crystal  space group  system  theory  remark  theoretical direct band gap [eV]
2H-AlAuO2  P63/mmc  on the lattice of InAlO2  MS0  doubtful: the gap is so narrow that the bands may be crossed or inverted  1.787
ordered Cs0.5Rb0.5CaAs  P4mm  on the lattice of CsRbCa2P2  MS0  -  2.290
In4GeO8  C2/m  -  r²SCAN+rVV10  -  1.898
SnMgNa2Se4  I-4  at 1.5 GPa  HSE  -  2.607